Calculated properties

H2SO5-induced Ge–Ge bond oxidation in a GeH(GeH3)(OH)-GeH3 cluster modeling elemental Ge under aqueous conditions, stepwise oxidation by 1 molar preassociated etchant with 3 added explicit waters by B3LYP-D4/C-PCM (remark: this method missed its lab check; B3LYP-D4 and ωB97M-V disagree, so the saddle may be misplaced; ωB97M-V's barriers for Ge and SiGe are far above those from measured etch rates) => ΔG(lower → upper point) at T = 25 °C using the barrier-determining pair from ωB97M-V 72.2 kJ/mol